A Ga atom (neighbours O at 1.84, 1.86, 1.86, 1.94 and 2.10 Å; nearest metal Ga at 2.87 Å; 4.7 Å from the defect) at an O vacancy with one H 2.9 Å away (charge 0; as H on metal; the missing O was bonded to 3 Ga; the metals nearest to the vacant site are Ga at 1.4 Å, Ga at 1.8 Å, Ga at 2.6 Å, Ga at 3.4 Å and Ga at 3.5 Å) in amorphous Ga2O3 was studied in HSE06 on r2SCAN geometries (remark: not checked against measurements; a learned potential made the glass; this method's Ga and In couplings were 30 to 70% too small in two measured radicals; the isotropic part lacks core polarization; this form is never the stable one in HSE06), where its isotropic hyperfine coupling a_iso of gallium-69 equals 58.2 MHz, its ⁶⁹Ga hyperfine tensor eigenvalue closest to zero equals 55.3 MHz, its ⁶⁹Ga hyperfine principal value (intermediate in magnitude) equals 55.5 MHz and its ⁶⁹Ga hyperfine principal value (largest in magnitude) equals 63.7 MHz.
Within DFT (r2SCAN), a Ga atom (neighbours O at 1.84, 1.85, 1.88 and 1.89 Å; nearest metal In at 3.18 Å; 4.6 Å from the defect) at an O vacancy with one H 2.1 Å away (charge 0; as H on metal; the missing O was bonded to 3 Ga; the metals nearest to the vacant site are Ga at 1.7 Å, Ga at 2.2 Å, Ga at 2.4 Å, Ga at 3.2 Å and Ga at 3.4 Å) in amorphous indium gallium oxide with an atomic In:Ga ratio of 1:5 (remark: not checked against measurements; a learned potential made the glass; this method's Ga and In couplings were 30 to 70% too small in two measured radicals; the isotropic part lacks core polarization; this form is never the stable one in HSE06) is found to have an isotropic hyperfine coupling a_iso of gallium-69 of 57.9 MHz, a ⁶⁹Ga hyperfine tensor eigenvalue closest to zero of 55.6 MHz, a ⁶⁹Ga hyperfine principal value (intermediate in magnitude) of 56.4 MHz and a ⁶⁹Ga hyperfine principal value (largest in magnitude) of 61.6 MHz.
Within HSE06 on r2SCAN geometries, a Ga atom (neighbours O at 1.83, 1.84, 1.86 and 1.87 Å; nearest metal Ga at 3.06 Å; 2.59 Å from the defect) at interstitial H (charge 0; as unbonded H; nearest metals Zn at 2.4 Å, Ga at 2.6 Å, Ga at 2.7 Å, Ga at 2.7 Å and Ga at 2.8 Å) in amorphous gallium zinc oxide with an atomic Ga:Zn ratio of 5:1 (remark: a learned potential made the glass; this method's Ga and In couplings were 30 to 70% too small in two measured radicals; the isotropic part lacks core polarization; this form is never the stable one in HSE06) is found to have an isotropic hyperfine coupling a_iso of gallium-69 of -40.9 MHz, a ⁶⁹Ga hyperfine tensor eigenvalue closest to zero of -39.2 MHz, a ⁶⁹Ga hyperfine principal value (intermediate in magnitude) of -41.5 MHz and a ⁶⁹Ga hyperfine principal value (largest in magnitude) of -42.1 MHz.
A Ga atom (neighbours O at 1.82, 1.82, 1.84 and 1.97 Å; nearest metal Zn at 3.06 Å; 5.07 Å from the defect) at an O vacancy holding one H (charge 0; as H on metal; the missing O was bonded to 2 Ga and 1 Zn; nearest metals Ga at 1.8 Å, Zn at 2.0 Å, Ga at 2.4 Å, Ga at 2.6 Å and Zn at 3.2 Å) in amorphous Ga-Zn oxide (Ga:Zn = 2:1) was studied in DFT (r2SCAN) (remark: not checked against measurements; a learned potential made the glass; it may ionize in a larger cell; this method's Ga and In couplings were 30 to 70% too small in two measured radicals; the isotropic part lacks core polarization; this form is never the stable one in HSE06), where its isotropic hyperfine coupling a_iso of gallium-69 equals 127 MHz, its ⁶⁹Ga hyperfine tensor eigenvalue closest to zero equals 124 MHz, its ⁶⁹Ga hyperfine principal value (intermediate in magnitude) equals 124 MHz and its ⁶⁹Ga hyperfine principal value (largest in magnitude) equals 133 MHz.